Simulation summary

PBE+D3 run on Cd5Hg2S6Te in R3m, no. 160 finished: lowest zone-center optical phonon frequency (negative if imaginary) = 15.00 cm^-1
DFT (PBE) run on MnZnTiO4 in Imma, -1.5% uniaxial strain along [001] finished: maximum first-shell O–neighbour separation r_max = 2.221 Å, mean transverse strain ε_trans = 0.536 %